Calculated properties

Within PBEsol, ScIn2AlN4 (space group I-4) is found to have a mean electron effective mass of 0.32 m_e. Within r2SCAN, monoclinic GaInZr₄ (space group C2/m, no. 12) (remark: without LO-TO splitting) is found to have a highest zone-center phonon frequency of 210 cm-1. ZrPtS2Te2 (space group P3m1) was studied in rVV10 (remark: without LO-TO splitting), where its highest zone-center phonon frequency equals 286 cm-1. monoclinic AlB₃Ga₂N₂P₄ (space group Cm, no. 8) (-0.75% biaxial strain in the (001) plane) was studied in PBEsol, where its volume equals 12.9 Å³/atom. orthorhombic Pb₂SSe₂Sn₂Te (space group Pmm2, no. 25) was studied in PET-OMat-S (machine-learned potential) (remark: doubtful: the cell and its end members may not have kept one structure), where its energy of mixing from PbSnSeTe and PbSnSeS in the Pmm2 structure equals 15.20 meV/atom. Zr2Pt2S2Te5Se (space group Cm) was studied in r2SCAN+D3(BJ), where its mean distance from Se to its 3 nearest neighbours equals 2.625 Å and its mean distance from Te to its 3 nearest neighbours equals 2.864 Å. Within PBEsol, rhombohedral Ba₂CuIr (space group R3m, no. 160) (+1.5% biaxial strain in the (0001) plane) (remark: without LO-TO splitting) is found to have a highest zone-center phonon frequency of 177 cm-1. Within rev-vdW-DF2, tetragonal GeSc₂ (space group P4/nmm, no. 129) is found to have a formation energy of -0.72 eV/atom. orthorhombic B₄P₃Sb (space group Amm2, no. 38) (+1.5% uniaxial strain along [100], other dimensions held) was studied in WC, where its theoretical band gap equals 0.50 eV. Within HSE06, orthorhombic MoN₃Y (space group Ama2, no. 40) is found to have a theoretical smallest direct gap of 2.332 eV. Within M05-2X, trigonal CdMg₅Te₆ (space group P31m, no. 157) is found to have a theoretical band gap of 5.17 eV. monoclinic Cl₂GaI (space group C2/m, no. 12) was studied in HSE06+D3 (remark: without LO-TO splitting), where its highest zone-center phonon frequency equals 417 cm-1. Within HSE06, tetragonal Cd₂HgSe₃ (space group P4̄m2, no. 115) is found to have a theoretical band gap of 0.89 eV. Pt3Pd3Ag3In2Si (space group Cmm2) was studied in PBEsol, where its volume equals 15.9 Å³/atom. Within r2SCAN-L, tetragonal AlInPb₂ (space group P4/mmm, no. 123) is found to have a density of states within about 0.2 eV of the Fermi level of 0.469 states/eV per atom and a mean Fermi velocity of 9.698 10⁵ m/s. Within r2SCAN, PbHg3ZnS5 (space group R3m) is found to have a density of 6.558 g/cm³, a mean distance to the nearest neighbour of 2.519 Å, a lattice constant a of 4.114 Å, a lattice constant c of 53.61 Å and a mean distance from the Pb site to its 4 nearest neighbours of 2.835 Å. Ru2O3 (space group R-3c) was studied in r2SCAN, where its density equals 7.943 g/cm³, its mean distance to the nearest neighbour equals 2.031 Å, its lattice constant a equals 5.258 Å, its lattice constant c equals 13.10 Å and its mean distance from the Ru site to its 6 nearest neighbours equals 2.056 Å. Within r2SCAN, trigonal Al₃C₄Si₂Zr₃ (space group P3̄m1, no. 164) (on the lattice of Ti3Al3Si2C4) is found to have a density of states within about 0.4 eV of the Fermi level of 0.244 states/eV per atom. Within PBEsol, rhombohedral Se₂Te₃Zn₅ (space group R3m, no. 160) is found to have an elastic constant C13 of 32.32 GPa, an elastic constant C33 of 101.3 GPa, an elastic constant C44 of 22.08 GPa, a Poisson's ratio (Hill average) of 0.300, a longitudinal speed of sound in a polycrystal of 3.979 km/s and a transverse speed of sound in a polycrystal of 2.126 km/s. Within r2SCAN, monoclinic AsGa₃InN₃ (space group Cm, no. 8) (+3% biaxial strain in the (010) plane, other dimensions held) is found to have a density of states within about 0.2 eV of the Fermi level of 0.071 states/eV per atom, an energy relative to the unstrained cell of 24.54 meV/atom and a mean in-plane stress, positive in tension of 8.256 GPa. Within N12, InGa5As3Sb3 (space group P3m1) is found to have a shear modulus (Hill average) of 32.85 GPa, a Young's modulus (Hill average) of 82.15 GPa, an elastic constant C11 of 102.7 GPa, an elastic constant C12 of 34.29 GPa, an elastic constant C13 of 26.88 GPa and an elastic constant C33 of 112.2 GPa. trigonal Pb₃Si₂Sn₃ (space group P3m1, no. 156) was studied in HSE06, where its density of states within about 0.2 eV of the Fermi level equals 0.158 states/eV per atom. orthorhombic GeNa₂SnTe₄ (space group Fmm2, no. 42) was studied in optB88-vdW, where its volume equals 37.5 Å³/atom. Within r2SCAN, trigonal Ag₂Cu₂LaMg (space group P3̄m1, no. 164) is found to have a formation energy of -0.13 eV/atom.